Computed values

According to mBEEF, rhombohedral perovskite LaCuO$_3$ (uniaxial strain ε = -1.2% along [0001]) has a density of states within about 0.2 eV of the Fermi level of 0.258 states/eV per atom, an energy relative to the unstrained cell of 1.444 meV/atom and a uniaxial stress, positive in tension of -2.831 GPa.
At the rVV10 level, cubic strontium calcium chloride SrCa$_3$Cl$_8$ (Pm$\bar{3}$m, cubic) shows a formation energy of -2.66 eV/atom.
At the LDA+U level, tetragonal CuAl$_2$AsSe$_2$ (I$\bar{4}$m2, tetragonal) shows an electron effective mass of 0.16 m_e.
At the DFT-LDA level, monoclinic intermetallic Sc$_4$AlGa$_3$ (Cm, monoclinic) shows a volume of 18.5 Å³/atom.
At the r2SCAN+D3(BJ) level, trigonal Mo$_3$SnS$_7$Te (P3m1, trigonal) (uniaxial strain ε = -0.5% along [1$\bar{1}$00]) shows a density of states within about 0.4 eV of the Fermi level of 0.080 states/eV per atom, an energy relative to the unstrained cell of 0.280 meV/atom and a uniaxial stress, positive in tension of -0.900 GPa.
According to r2SCAN+D4, Mg2BeHgZn2Te6 (C2) has a theoretical band gap of 1.68 eV.
According to vdW-DF3-opt1, Zr4GaC2S (P-6m2) has a formation energy of -1.20 eV/atom.
According to EV93, Ca2InPN4 (Pmn21) has a theoretical band gap of 1.35 eV.
According to HSE, tetragonal B$_3$N$_2$P (I$\bar{4}$m2, tetragonal) (+0.75% isotropic strain within the (110) plane) has a theoretical smallest direct gap of 2.676 eV.
At the PBEsol+SOC level, hexagonal gallium boride GaB$_2$ (P6/mmm, hexagonal) (using the AlB$_2$ cell parameters) shows a density of states within about 0.2 eV of the Fermi level of 0.137 states/eV per atom.
According to PET-OMat-S (machine-learned potential), Pd2CuIn (I4/mmm) has an elastic constant C44 of 65.42 GPa, a Poisson's ratio (Hill average) of 0.347, a longitudinal speed of sound in a polycrystal of 4.362 km/s, a transverse speed of sound in a polycrystal of 2.114 km/s and an elastic Debye temperature of 282.5 K.
According to r²SCAN, Mg4O3F2 (C2/m) (remark: without LO-TO splitting) has a highest zone-center phonon of 607 cm-1.
At the rev-vdW-DF2 level, tetragonal barium yttrium nickel silicide BaYNi$_2$Si$_2$ (P4mm, tetragonal) shows a formation energy of -0.58 eV/atom.
At the DFT-LDA level, tetragonal InGa$_3$P$_2$Sb$_2$ (P$\bar{4}$m2, tetragonal) (-2% isotropic strain within the (001) plane) (remark: doubtful: the gap is so narrow that the bands may be crossed or inverted) shows a theoretical band gap of 0.14 eV.
At the GGA-PBEsol level, trigonal HfV$_2$SiC$_4$ (P3m1, trigonal) shows a bulk modulus of 192 GPa.
According to HSE, LiIO3 (P63) (at 10 GPa) has a theoretical smallest direct gap of 4.699 eV.